Calculated properties

(0 1 0) ordered Na0.5Li0.5TiO2 surface (C2/m, no. 12), 5.8 Å slab by DFT (PBEsol) → γ_surf 1.46 J/m^2
(1 0 0) RuCuAl4 surface (I422, no. 97), 11.9 Å slab by r2SCAN meta-GGA → γ_surf 1.75 J/m^2
(1 1 0) tetragonal SiS2 surface, 9.5 Å slab by DFT (PBE) → γ_surf 0.56 J/m^2
(0 1 0) double perovskite MgLa2TiO6 surface, 11.1 Å slab by DFT (PBE) (remark: doubtful: it includes the strain energy of another functional's geometry) → γ_surf 1.05 J/m^2